Task: estimate the rev-vdW-DF2 with spin-orbit coupling result for monolayer HfS2 on a polar monolayer of CuGaP2Se6 (√3×√3 on 1×1 cells, rotated by 30°, the polar layer strained to fit, as the polar layer's dipole switches from away from HfS2 to toward it) (remark: not checked against measurements).
Answer: Δ[E_VBM(HfS2) − E_VBM(polar layer)] -0.248 eV, conduction-band offset shift Δ[E_c(HfS2) − E_c(polar layer)] -0.288 eV and shift in mean atomic-site electrostatic potential of HfS2 with respect to that of the polar layer 0.258 V